DFT results

a free-standing (001) slab of polar orthorhombic (Pca21) HfO$_{2}$ with 6 cation layers (polar axis ∥ c, 1×2 cell (52 Å²), per cell: 2 OH⁻ added on the (+) face, as many H⁺ on the (−) face, 2 mid-film Hf replaced by Nd, 1 O vacancy) was studied in PBEsol on r2SCAN+rVV10 geometries (remark: not checked against measurements; the doped film is only metastable), where its solution energy (taking up hexagonal Nd2O3 and giving off monoclinic HfO2) equals -0.07 eV per Nd.